Calculated properties

NbTa4PtAl2 (Pm)
functional: mBEEF
remark: doubtful
near-Fermi-level density of states (DOS, window half-width ≈ 0.2 eV): 0.557 states/eV per atom

ordered ZrTa1.5Nb0.5N (P4mm, No. 99), biaxially strained by +1.6% in the (001) plane, cell otherwise fixed
functional: r2SCAN meta-GGA
near-Fermi-level density of states (DOS, window half-width ≈ 0.2 eV): 0.623 states/eV per atom
strain energy per atom: 10.59 meV atom⁻¹
average in-plane stress (tensile positive): 6.654 GPa

AuBiIn2Sn (P3m1, No. 156), biaxially strained by +3% in the (0001) plane, cell otherwise fixed
functional: HSE06 hybrid DFT
near-Fermi-level density of states (DOS, window half-width ≈ 0.2 eV): 0.392 states/eV per atom

ordered Co2TaSi1.5Ge0.5 (Amm2, No. 38)
functional: OFR2
near-Fermi-level density of states (DOS, window half-width ≈ 0.2 eV): 0.482 states/eV per atom